DFT results

When chromium substituting for aluminum in alpha-aluminum oxide (space group R-3c) (uncharged, 3 unpaired e⁻) is calculated with HSE, the Cr–O distance to the 3 nearest O neighbors is 1.93 angstrom, the Cr–O stretching force constant for the 3 nearest O neighbors is 8.7 eV/Å², the distance from Cr to each of its 4th through 6th closest O neighbors is 1.98 angstrom and the radial spring constant between chromium and the 4th to 6th closest oxygen atoms is 5.8 eV/Å².